Computed values

Task: estimate the GGA-PBEsol result for ZrTiCrC (P-6m2, #187).
Answer: V/N 14.0 Å^3/atom

Task: estimate the GGA-PBEsol result for LiSe (P63/mmc, #194).
Answer: second-order elastic constant C44 10.40 GPa and Poisson's ratio νH in the Hill approximation 0.395

Task: estimate the HISS result for BiCrCl6 (C2, #5) (magnetic moments in a 120° spiral).
Answer: maximum local spin moment 2.797 Bohr magnetons and E − E(FM start) -0.616 meV per Cr atom

Task: estimate the rSCAN result for BaMg2P2O8 (P-3, #147) ((0001)-plane biaxial strain: -3%, cell clamped out of plane) (remark: doubtful).
Answer: directional harmonic mean hole mass ⟨1/mh*⟩⁻¹ 4.952 m_e

Task: estimate the RPA@r2SCAN result for YNiMn (Pmma, #51) (remark: doubtful: it includes the strain energy of another functional's geometry).
Answer: enthalpy of formation -0.04 eV/atom

Task: estimate the HSE06+D3(BJ) result for HfH2S2 (C2/m, #12) (remark: doubtful: it includes the strain energy of another functional's geometry).
Answer: enthalpy of formation -1.08 eV/atom

Task: estimate the r²SCAN result for Hf3Al5 (Pmmm, #47).
Answer: V/N 17.8 Å^3/atom

Task: estimate the MACE-MPA-0 (machine-learned potential) result for CaMgZn2Se4 (Pm, #6).
Answer: E − E(Amm2 ordering) -11.67 meV atom⁻¹